r²SCAN molecular dynamics run on InGaZnO4, recoiling O atom, layered, Ga/Zn-ordered structure, axes b < a < c, bonded to 2 Ga and 2 Zn, 182-atom cell at 0 K, kicked along [0.54 1 0.46], 52° from pointing at a bonded neighbour, on a line that passes 1.1 Å from the In atom 4.6 Å ahead, one trajectory after a recoil of 14.3 eV (remark: may be off, as a trajectory didn't conserve energy well) finished: kinetic energy of the struck atom (at 2.57 fs) = 13.60 eV, kinetic energy of the struck atom (at 4.29 fs) = 12.53 eV, kinetic energy of the struck atom (at 6.03 fs) = 11.37 eV, kinetic energy of the struck atom (at 8.78 fs) = 10.14 eV, kinetic energy of the struck atom (at 12.74 fs) = 8.81 eV, kinetic energy of the struck atom (at 19.26 fs) = 5.72 eV
r²SCAN-D4/SMD//B3LYP-D4 run on Ge-O bond breaking by H₂O₂(aq), without O-O scission, in GeO modeled as a Ge(OH)-OGeOH cluster, associative attack at 1 molar etchant, with 3 more water molecules included explicitly (remark: this method missed its lab check; the change with temperature is unreliable) finished: log10 of the Eyring rate per bond in s⁻¹ (80 °C, 1 mol/L of etchant) = 7.4
r2SCAN run on amorphous In-Ga-Zn oxide (In:Ga:Zn = 5:1:6), O atom (bonded to 4 Zn; 3.10 Å from the defect) at an O vacancy holding one H (charge +1; as H on metal; the missing O was bonded to 1 In and 2 Zn; nearest metals Zn at 1.9 Å, Zn at 2.0 Å, In at 2.3 Å, Zn at 2.8 Å and Zn at 3.1 Å) (remark: not checked against measurements; a learned potential made the glass; includes a lasting rearrangement of the glass; without the cell's charged background, about 0.2 eV higher per unit of positive charge; with the core hole its sign may differ) finished: initial-state O 1s binding-energy shift (relative to its element's mean in the defect-free film) = 0.23 eV, initial-state O 1s binding-energy shift (relative to the same atom without the defect) = 0.16 eV
rev-vdW-DF2 run on dissociation of adsorbed Ta(CH₃OH)(CH₃O)₃(NH) to adsorbed Ta(CH₃O)₃(NH) and CH₃OH on N-terminated ε-TaN(10-11) finished: Ta-O distance in the transition state (breaking bond) = 3.40 Å, magnitude of the transition state's imaginary frequency (rigid slab) = 100 cm-1, net Bader charge on the adsorbate in the transition state = -0.59 e, zero-point correction to the forward barrier = -0.05 eV
HSE06 on r²SCAN geometries run on wz-CdS (P6_3mc) with Cl substituting on 6.25% of the S sites, 1.2×10²¹ cm⁻³, ordered neutral dopants, r2SCAN+rVV10 lattice parameters of the pristine host, spin-orbit coupling neglected (remark: not checked against measurements) finished: Fermi level above the conduction band edge (undoped host with as many electrons in rigid bands) = 1.377 eV, density of states at the Fermi level (undoped host with as many electrons in rigid bands) = 2.2e+21 per eV per cm³
r²SCAN+rVV10 run on Si(110) with a monolayer of hydrogen (one H bound to each top Si), reaction Si-H* + InMe3 → Si-InMe2* + CH4 (ligand exchange on a hydrogen-ended surface), lateral cell size 1.25 nm² finished: H-C distance at the transition state (a bond that the reaction forms) = 1.58 Å, In-Si distance at the transition state (a bond that the reaction forms) = 3.00 Å, Si-H distance at the transition state (a bond that the reaction breaks) = 1.89 Å, In-C distance at the transition state (a bond that the reaction breaks) = 2.37 Å, lower bound on the transition state's imaginary frequency = 1277 cm-1
PBEsol ΔSCF on r²SCAN+rVV10 geometries run on adsorbate-free Al (111) facet, C atom (bonded to 3 H and C; one of 2 alike) of intact adsorbed iPrOH, areal coverage of 0.91 per square nanometer (remark: not checked against measurements; the hole is probably overscreened in this small cell; a charge-transfer final state, so the main line may lie higher) finished: core-level C 1s binding-energy shift (relative to C bonded to 3 H and C in gaseous iPrOH, a mean over 2 such atoms, after adding the adsorbate-free surface's work function) = -0.43 eV
r²SCAN+rVV10 on rev-vdW-DF2 geometries run on clean NiAl(110) surface, ordered monolayer of the carboxylic acid C7HF5O2 (R-COOH → RCOO* + ½ H2, R = pentafluorophenyl), molecules packed at 3.46 per nm², 2 to a cell (remark: this kind of calculation missed its lab check; such changes were mostly too negative) finished: change in work function on coating = -0.50 eV
HSE06 run on vacant arsenic site near the boundary between the Al₂O₃ overlayer and indium-terminated InAs(001), 8.2 Å into the InAs from interface 2, the lower cation-terminated (001) face of InAs against Al2O3, at a site bonded to 4 In (remark: one site in one model; this method missed its lab check) finished: effective correlation energy U (charge +2) = -0.59 eV, effective correlation energy U (charge +1) = 1.04 eV, effective correlation energy U (charge 0) = -0.21 eV
rev-vdW-DF2 run on the reaction Al(iPr-amd)I2* → AlI2* + iPr-amd* on Al/Cu-terminated θ-CuAl2(101), iPr-amd: N,N'-diisopropylacetamidinate (remark: this method missed its lab check) finished: activation barrier from the adsorbed reactant = 0.34 eV, energy of the transition state relative to the gas-phase reactant = -1.01 eV
optB88-vdW//rev-vdW-DF2 run on CH₃CH₂OH adsorbed on Ir(111) already carrying 7.8 CO adsorbates per square nanometre, lateral cell area: 1.03 nm² (remark: the same calculation in rev-vdW-DF2 missed its lab check on clean surfaces; the layer rearranges into a higher form than its reference, and a lower one may exist) finished: adsorption energy (negative if bound) = -0.64 eV, change in adsorption energy from the clean surface (positive if weaker) = 0.19 eV
r²SCAN+rVV10 run on initially bare Si₀.₅Ge₀.₅(100)-p(2×2) with buckled dimers after adsorption of 3.3 O per nm², removal of one surface atom as GeO(g), A = 1.23 nm² per surface cell (remark: not checked against measurements; a rebuilt layer, which a real surface needn't reach; an upper bound; one random arrangement of the alloy) finished: removal energy (at the easiest site found, with any ligands taken from the surface) = 4.93 eV